Within HISS, N on O's site next to a vacancy of O in α-Al2O3 (R-3c) (net spin 0 μB at charge +3 and 1 μB at charge +2, in a metastable form at charge +3) (remark: a lower electronic state was found; such values missed their lab check) is found to have a ΔE$_{rel}$ at q = +3, initial geometry q = +2 of 2.52 eV and a ΔE$_{rel}$ at q = +2, initial geometry q = +3 of 4.81 eV.
Si$_\text{Hf}$-C$_\text{O}$ in monoclinic hafnia (P2$_1$/c, no. 14) (O site surrounded by 3 Hf atoms averaging 2.08 Å away, m$_{tot}$(q = +3) = 1 μB, m$_{tot}$(q = +2) = 0 μB) was studied in HISS (remark: it has rearranged away from the named sites; such values missed their lab check), where its ΔE$_{rel}$ at q = +3, initial geometry q = +2 equals 1.60 eV, its mean number of phonons emitted (Huang–Rhys factor) on relaxing in charge state +3 from the charge +2 geometry equals 39, its effective phonon energy at charge +3, +3/+2 configuration coordinate equals 37 meV, its ΔE$_{rel}$ at q = +2, initial geometry q = +3 equals 1.51 eV, its mean number of phonons emitted (Huang–Rhys factor) on relaxing in charge state +2 from the charge +3 geometry equals 35 and its effective phonon energy at charge +2, +3/+2 configuration coordinate equals 39 meV.
Within r2SCAN, C on Si's site next to Ge on Si's site in alpha-quartz SiO2 (P3221) (net spin 0 μB at charge 0 and 1 μB at charge -1) (remark: one charge is never the lowest (negative U); such values missed their lab check) is found to have a ΔE$_{rel}$ at q = 0, initial geometry q = -1 of 2.53 eV.
Within HSE06, Sc$_\text{Si}$-As$_\text{Si}$ in 4H-silicon carbide (P6$_3$mc, no. 186) (hk configuration on Si sites, total magnetic moment 1 μ_B for q = +1 and 0 μ_B for q = 0) (remark: such values missed their lab check) is found to have a ΔE$_{rel}$ at q = +1, initial geometry q = 0 of 0.35 eV, a mean number of phonons emitted (Huang–Rhys factor) on relaxing in charge state +1 from the charge 0 geometry of 6.3, an effective phonon energy at charge +1, +1/0 configuration coordinate of 47 meV, a ΔE$_{rel}$ at q = 0, initial geometry q = +1 of 0.44 eV, a mean number of phonons emitted (Huang–Rhys factor) on relaxing in charge state 0 from the charge +1 geometry of 7.7 and an effective phonon energy at charge 0, +1/0 configuration coordinate of 50 meV.